First-principles data

DFT-r2SCAN run on hydrogen interstitial (H_i) in a-In-Al-Zn-O with In:Al:Zn = 3:1:2, 154-atom sample no. 3 (remark: a learned potential made the glass; not checked against measurements) finished: mean relative energy of all O-site configurations vs. the lowest-energy structure found, charge +1 = 0.97 eV, spread (standard deviation) of the site energies over all O sites, charge state +1 = 0.39 eV